Calculated properties

single ruthenium adatom on ruthenium (0001) with platinum on a quarter of the top-layer lattice sites / DFT (PBEsol) (remark: the same calculation in r2SCAN+rVV10 missed its lab check on metal adatoms; the added element's arrangement is assumed) / energy of adsorption from the free atom (negative for stable adsorption) -6.233 eV
(-111)-oriented monoclinic HfO2 after surface hydroxylation (2.3 × 10¹⁴ terminal and 2.3 × 10¹⁴ bridging OH groups/cm²), Hf atom (in Cl2HHfO; bonded to O and 2 Cl, and to 3 O of the surface) of the adsorbed product of the step O-HfCl3* + H2O → O-HfCl2(OH)* + HCl (earlier: HfCl4 binds at O-H and loses Cl as HCl), adsorbed at an areal density of 0.76/nm² / PBEsol ΔSCF on r2SCAN+rVV10 geometries (remark: not checked against measurements; the product may have lower forms; less sure for a transition metal in a compound) / shift in Hf 4f7/2 core ionisation energy relative to hafnium attached to 4 Cl in HfCl4 gas -2.43 eV
amorphous InGaZnO4 with 6.9 OH per nm², reaction Ru(tmm)(CO)3 → Ru(tmm)(CO)2* + CO (Ru(tmm)(CO)3 = tricarbonyl(trimethylenemethane)ruthenium) at a full inhibitor layer of butanethiol (bound by BuSH + OH* → C4H9S* + H2O; 5.2 per nm²), 1.16 nm² cell, gas at 10 Pa / transition-state theory on HSE06-D3(BJ)//r2SCAN+rVV10 (remark: not checked against measurements; from a constrained structure, not a true saddle; one patch of a glass that a learned potential made; the final products' energy is unknown; the slab has a lower form; with estimated vibrations) / log10 of the net turnover frequency in s⁻¹ at 150 °C, neglecting competing reactions -68.4 / log10 of the net turnover frequency in s⁻¹ at 250 °C, neglecting competing reactions -55.4 / log10 of the net turnover frequency in s⁻¹ at 350 °C, neglecting competing reactions -46.6
hydroxylated α-Al2O3(0001) slab bearing 15.3 bridging OH per square nanometer of surface, band of the bend of OH bonded to two Al (the 3rd highest in wavenumber of 5 such; 4 modes per cell) at the reacting site after the step O-H* + MoCl5 → O-MoCl4* + HCl, supercell cross-section 1.4 nm² / r2SCAN+rVV10 (remark: such values missed their lab check in r2SCAN+rVV10; the product may have lower forms) / minimum harmonic wavenumber among the band's modes 874 1/cm / harmonic frequency ω of the band's highest-frequency mode 892 1/cm
Mo (110), bare, reaction [S]* + Mo(CO)6 → [S]Mo(CO)5* + CO at a full inhibitor layer of benzenethiol (bound by PhSH → C6H5* + S* + ½ H2; 2.0 per nm²), surface cell area 1.54 nm², p = 10 Pa / transition-state theory on r2SCAN+rVV10 (remark: not checked against measurements; an unconfirmed saddle; with estimated vibrations) / activation energy for reaction out of the adsorbed state from the Arrhenius equation at 250 °C 0.30 eV / log10 of the attempt frequency for reaction from the adsorbed state in s⁻¹ at 250 °C 9.0 / log10 of the forward rate constant from the adsorbed state (s⁻¹) at 250 °C 6.1 / log10 of the backward rate constant (s⁻¹) at 250 °C 0.4 / log10 of the reaction probability per impingement at T = 250 °C -6.5
bare TiN(100) surface, ordered monolayer of the phosphonic acid C2H7O3P (R-PO(OH)2 → RPO3H* + ½ H2, R = ethyl) / r2SCAN+rVV10 on rev-vdW-DF2 geometries (remark: this kind of calculation missed its lab check) / packing density with the lowest energy per molecule among 3.2, 3.74 and 4.48 3.20 molecules/nm²
α-cristobalite SiO2 (101) with silanol number αOH = 4.9 nm⁻² (single silanols), C atom (in C6H20HfN3O3Sn; bonded to 3 H and N; C-N 1.47 Å; one of 2 alike) of the adsorbed product of the step Sn-O-H* + Hf(NMe2)4 → Sn-O-Hf(NMe2)3* + HNMe2 (earlier: SnCl4 binds at O-H and loses Cl as HCl, then H2O replaces the grafted group's Cl with OH, releasing HCl (three times)), adsorbed at an areal density of 0.61/nm² / HSE06 ΔSCF on r2SCAN+rVV10 geometries (remark: its lab check passed, but had no case like this; the product may have lower forms) / C 1s XPS binding energy referred to the vacuum level of the surface before adsorption and calibrated to a single measured peak 291.67 eV
gas-phase reaction AlMe2(NEt2) → AlHMe2 + EtN=CHMe / PBE0-D3(BJ) / absolute wavenumber of the transition state's imaginary normal mode 534 1/cm / d(C-H) of the breaking bond in the transition state 1.789 angstrom / d(Al-N) of the breaking bond in the transition state 1.982 angstrom / dTS(Al-H), forming bond 1.714 angstrom
hydrogenated amorphous silicon, with 10% H (modelled as H12Si108), reaction Si-H + H2 → Si-H + H2 of one molecule with one Si-H bond, at one 1.5 Å bond picked as typical, with the attacked Si bonded to H at 1.50, Si at 2.38, Si at 2.39 and Si at 2.41 Å, and the leaving H to 1 Si / rev-vdW-DF2 on r2SCAN+rVV10 geometries (remark: not checked against measurements; a learned potential made the glass; some cells of the glass have a lower form) / reactant complex energy with respect to the isolated molecule and the empty glass 0.16 eV
β-Si3N4(0001) with 6.0 NH2/nm² and 6.0 NH/nm², band of the N-H stretch of hydrogen-bonded NH2 bonded to two Si (the lower in wavenumber of 2 such; one mode per cell) at the reacting site before the step N-MoCl4* + NH3 → N-MoCl3(NH2)* + HCl (earlier: MoCl5 binds at N-H and loses Cl as HCl; one surface proton had also moved), supercell cross-section 1.5 nm² / DFT (PBEsol) (remark: such values missed their lab check in r2SCAN+rVV10) / ω_harm 2533 1/cm
Ga-Zn-O in the amorphous phase (Ga:Zn at. ratio 1:5), Zn atom (bonded to 4 O; 3.81 Å from the defect) at interstitial H (charge -1; as a hydroxyl; nearest metals Zn at 2.4 Å, Zn at 2.4 Å, Zn at 2.6 Å, Zn at 2.6 Å and Zn at 2.7 Å) / DFT (r2SCAN) (remark: such values missed their lab check; a learned potential made the glass; metals trap two of the electrons, and in HSE06 such forms are almost never as stable as charge +1; includes a lasting rearrangement of the glass) / ⁶⁷Zn NMR quadrupolar coupling parameter C_Q 38.5 MHz / ηQ 0.17
fcc iridium (111) junction with a 4-atomic-plane rock-salt TiN(001) liner, bottom-to-top order, 16:11:16 commensurate interface supercell (surface cells per layer), max. strain 2.4%, layer-to-layer twist of close-packed rows 4°, then 4°, top and bottom electrodes aligned / DFT (r2SCAN) (remark: an idealized interface; a lower structure may exist) / d_int (TiN to upper Ir) 1.93 angstrom / minimum N–Ir separation across the TiN/upper Ir interface 2.00 angstrom / minimum Ti–Ir separation across the TiN/upper Ir interface 2.66 angstrom